[PET-OMAD-S (machine-learned potential)] Nb4Zn3 in P6/mmm: Voigt–Reuss–Hill shear modulus = 80.26 GPa, Young's modulus E in the Hill approximation = 204.8 GPa, elastic stiffness c11 = 250.6 GPa, elastic stiffness c12 = 112.2 GPa, elastic stiffness c13 = 85.85 GPa, elastic stiffness c33 = 301.0 GPa
[MACE-MPA-0 (machine-learned potential)] ordered Ga2S0.5Te2.5 in C2/m: Voigt–Reuss–Hill shear modulus = 8.08 GPa, Young's modulus E in the Hill approximation = 22.04 GPa, ν_VRH = 0.363, longitudinal sound velocity vl (polycrystalline) = 2.507 km/s, transverse sound velocity vt of the polycrystalline aggregate = 1.162 km/s, elastic Debye temperature θD = 131.0 K
[rVV10] InSbS3 in P3m1: Voigt–Reuss–Hill shear modulus = 13.55 GPa, Young's modulus E in the Hill approximation = 36.55 GPa, elastic stiffness c11 = 81.36 GPa, elastic stiffness c12 = 46.47 GPa, elastic stiffness c13 = 21.37 GPa
[EAM (force field)] WAu5 in Cmmm (remark: doubtful: it relaxed to a cell whose proportions differ from the given one's by over 8%): Voigt–Reuss–Hill shear modulus = 27.36 GPa, Young's modulus E in the Hill approximation = 77.66 GPa, ν_VRH = 0.419, longitudinal sound velocity vl (polycrystalline) = 3.243 km/s, transverse sound velocity vt of the polycrystalline aggregate = 1.210 km/s, elastic Debye temperature θD = 158.1 K
[r2SCAN meta-GGA] MgHg4STe4 in I-4m2: Voigt–Reuss–Hill shear modulus = 12.74 GPa, Young's modulus E in the Hill approximation = 34.74 GPa, elastic stiffness c11 = 67.13 GPa, elastic stiffness c12 = 24.84 GPa, elastic stiffness c13 = 36.77 GPa, elastic stiffness c33 = 50.67 GPa
[MACE-MPA-0 (machine-learned potential)] RuCuZn2 in Pm-3m: Voigt–Reuss–Hill shear modulus = 41.00 GPa, Young's modulus E in the Hill approximation = 111.6 GPa, highest Γ-point phonon frequency of the simulation cell = 211.0 cm-1, configurational energy (Fm-3m ordering taken as zero) = -4.295 meV atom⁻¹, ν_VRH = 0.361
[r2SCAN meta-GGA] K5AgO2Se in P4/mmm: Voigt–Reuss–Hill shear modulus = 11.89 GPa, Young's modulus E in the Hill approximation = 31.01 GPa, elastic stiffness c11 = 48.98 GPa, elastic stiffness c12 = 8.20 GPa, elastic stiffness c13 = 15.77 GPa
[PET-OMat-S (machine-learned potential)] TiFeCo4 in F-43m: Voigt–Reuss–Hill shear modulus = 67.84 GPa, Young's modulus E in the Hill approximation = 179.7 GPa, elastic stiffness c11 = 241.4 GPa, elastic stiffness c12 = 135.0 GPa, elastic stiffness c44 = 79.81 GPa, ν_VRH = 0.324
[GGA-PBEsol] Fe2AuPdNi4 in P4/mmm: Voigt–Reuss–Hill shear modulus = 90.44 GPa, Young's modulus E in the Hill approximation = 237.0 GPa, elastic stiffness c11 = 290.0 GPa, elastic stiffness c12 = 155.9 GPa, elastic stiffness c13 = 175.4 GPa, elastic stiffness c33 = 279.6 GPa
[MACE-MPA-0 (machine-learned potential)] SrRu2Sn2 in I4/mmm: Voigt–Reuss–Hill shear modulus = 32.65 GPa, Young's modulus E in the Hill approximation = 87.56 GPa, elastic stiffness c11 = 120.3 GPa, elastic stiffness c12 = 71.05 GPa, elastic stiffness c13 = 78.55 GPa, elastic stiffness c33 = 129.7 GPa
[EAM (force field)] TaPt2Ni in I-4m2: Voigt–Reuss–Hill shear modulus = 44.43 GPa, Young's modulus E in the Hill approximation = 125.1 GPa, energy difference ΔE with respect to the Pmmn phase = 21.67 meV atom⁻¹, ν_VRH = 0.408, longitudinal sound velocity vl (polycrystalline) = 3.980 km/s, transverse sound velocity vt of the polycrystalline aggregate = 1.569 km/s
[HSE06 hybrid DFT] CaMnAs in P4/nmm, at 4.5 GPa (remark: doubtful): Voigt–Reuss–Hill shear modulus = 52.79 GPa, Young's modulus E in the Hill approximation = 129.1 GPa, elastic stiffness c11 = 146.5 GPa, elastic stiffness c12 = 52.62 GPa, elastic stiffness c13 = 39.59 GPa, elastic stiffness c33 = 143.0 GPa
[rVV10] C3H9IPb in P2_1/m: Voigt–Reuss–Hill shear modulus = 4.69 GPa, Young's modulus E in the Hill approximation = 12.14 GPa, ν_VRH = 0.295
[MACE-MPA-0 (machine-learned potential)] MgLa3O in Pm-3m: Voigt–Reuss–Hill shear modulus = 27.58 GPa, Young's modulus E in the Hill approximation = 70.40 GPa, elastic stiffness c11 = 83.20 GPa, elastic stiffness c12 = 37.10 GPa, elastic stiffness c44 = 31.09 GPa, ν_VRH = 0.276
[PET-OMat-S (machine-learned potential)] Sc2CrPd9 in P4/mmm: Voigt–Reuss–Hill shear modulus = 59.39 GPa, Young's modulus E in the Hill approximation = 155.5 GPa, elastic stiffness c11 = 180.6 GPa, elastic stiffness c12 = 115.2 GPa, elastic stiffness c13 = 111.4 GPa, elastic stiffness c33 = 183.7 GPa
[SevenNet-0 (machine-learned potential)] Zr6CBi in R-3: Voigt–Reuss–Hill shear modulus = 17.01 GPa, Young's modulus E in the Hill approximation = 47.61 GPa, elastic stiffness c11 = 108.0 GPa, elastic stiffness c12 = 69.58 GPa, elastic stiffness c13 = 63.58 GPa, elastic stiffness c33 = 99.79 GPa
[MACE-MPA-0 (machine-learned potential)] TaVCo6 in Pmm2: Voigt–Reuss–Hill shear modulus = 85.61 GPa, Young's modulus E in the Hill approximation = 226.7 GPa, ν_VRH = 0.324, longitudinal sound velocity vl (polycrystalline) = 5.629 km/s, transverse sound velocity vt of the polycrystalline aggregate = 2.871 km/s, elastic Debye temperature θD = 421.9 K
[PET-MAD-S 1.6 (machine-learned potential)] gamma-CuI in F-43m: Voigt–Reuss–Hill shear modulus = 15.81 GPa, Young's modulus E in the Hill approximation = 42.56 GPa, elastic stiffness c11 = 57.39 GPa, elastic stiffness c12 = 40.48 GPa, elastic stiffness c44 = 24.00 GPa, ν_VRH = 0.346 [measured: C11 = 45.1 GPa (sphalerite), C12 = 30.7 GPa (sphalerite), C44 = 18.2 GPa (sphalerite)]
[PET-OMat-S (machine-learned potential)] PtNiPb2O6 in R3: Voigt–Reuss–Hill shear modulus = 37.32 GPa, Young's modulus E in the Hill approximation = 99.65 GPa, elastic stiffness c11 = 207.4 GPa, elastic stiffness c12 = 109.0 GPa, elastic stiffness c13 = 78.06 GPa, elastic stiffness c33 = 87.76 GPa
[MACE-MPA-0 (machine-learned potential)] Si13C in Imm2: Voigt–Reuss–Hill shear modulus = 45.23 GPa, Young's modulus E in the Hill approximation = 113.6 GPa, ν_VRH = 0.256, empirically estimated Vickers hardness = 6.829 GPa, longitudinal sound velocity vl (polycrystalline) = 7.638 km/s, transverse sound velocity vt of the polycrystalline aggregate = 4.372 km/s
[EAM (force field)] TiFePd2 in I4/mmm: Voigt–Reuss–Hill shear modulus = 42.00 GPa, Young's modulus E in the Hill approximation = 115.5 GPa, elastic stiffness c11 = 177.3 GPa, elastic stiffness c12 = 143.8 GPa, elastic stiffness c13 = 138.6 GPa, elastic stiffness c33 = 187.0 GPa
[SevenNet-0+D3(BJ) (machine-learned potential)] HfGeO4 (hafnium germanate) in Cmmm: Voigt–Reuss–Hill shear modulus = 107.6 GPa, Young's modulus E in the Hill approximation = 276.7 GPa, ν_VRH = 0.285, longitudinal sound velocity vl (polycrystalline) = 6.737 km/s, transverse sound velocity vt of the polycrystalline aggregate = 3.691 km/s, elastic Debye temperature θD = 550.3 K
[MACE-MPA-0+D3(BJ) (machine-learned potential)] InAl2As3 in Cm, Cm order: Voigt–Reuss–Hill shear modulus = 28.63 GPa, Young's modulus E in the Hill approximation = 76.28 GPa, highest Γ-point phonon frequency of the simulation cell = 355.8 cm-1, configurational energy (Cc ordering taken as zero) = 7.552 meV atom⁻¹, ν_VRH = 0.332, empirically estimated Vickers hardness = 4.323 GPa
[SevenNet-l3i5 (machine-learned potential)] FeCo4Sn5 in P4/mmm: Voigt–Reuss–Hill shear modulus = 29.54 GPa, Young's modulus E in the Hill approximation = 80.95 GPa, elastic stiffness c11 = 139.6 GPa, elastic stiffness c12 = 98.22 GPa, elastic stiffness c13 = 87.94 GPa, elastic stiffness c33 = 117.6 GPa